{"compound": "Tl₃IBr₂", "space_group": "P4/mmm", "method": "hybrid DFT (HSE06)", "calculated bandgap energy [eV]": 2.4}
{"compound": "ZrPd₅Ga₂", "space_group": "I4/mmm", "method": "DFT (r2SCAN)", "calculated bandgap energy [eV]": 0.0}